Computed values

At the r2SCAN level, Eu3InO(100) surface (space group Pm-3m, No. 221) (remark: on the Eu2O side of (100), N next to Eu, H to O) shows a barrier to splitting adsorbed NH3 in r2SCAN of 0.68 eV, a barrier to splitting gaseous NH3 in r2SCAN of 0.14 eV, an energy of NH3's fragments side by side in r2SCAN of 0.06 eV and a transition-state energy for splitting NH3 in r2SCAN of 0.138 eV.

At the r2SCAN level, TiNbAl6(112) surface (space group P4/mmm, No. 123) (remark: on (112), next to Ti) shows a barrier to splitting adsorbed NH3 in r2SCAN of 1.05 eV and a transition-state energy for splitting NH3 in r2SCAN of -0.056 eV.

According to r2SCAN, Al2Ti5N3(01-12) surface (space group R-3m, No. 166) (remark: on (01−12), next to Ti) has a barrier to splitting adsorbed NH3 in r2SCAN of 0.84 eV and a transition-state energy for splitting NH3 in r2SCAN of -0.121 eV.

At the r2SCAN level, Mg3ZnN(100) surface (space group Pm-3m, No. 221) (remark: on the Mg2N side of (100), N next to Mg, H to Mg and N) shows a barrier to splitting adsorbed NH3 in r2SCAN of 0.57 eV, a barrier to splitting gaseous NH3 in r2SCAN of 0.02 eV and a transition-state energy for splitting NH3 in r2SCAN of 0.02 eV.